DFT results

Crystal & Symmetry & Method & Result \\
\hline
KTlGa$_{2}$I$_{4}$ & No. 10 & r²SCAN+rVV10 & Bader volume averaged over K sites 22.3 Å3; Bader volume averaged over Tl sites 33.6 Å3; Bader volume averaged over Ga sites 25.2 Å3; Bader volume averaged over I sites 50.5 Å3 \\
Cl6 Ir1 K3 & P2$_1$/c, #14 & r²SCAN+rVV10 & Bader volume averaged over K sites 20.8 Å3; Bader volume averaged over Ir sites 14.9 Å3; Bader volume averaged over Cl sites 29.7 Å3 \\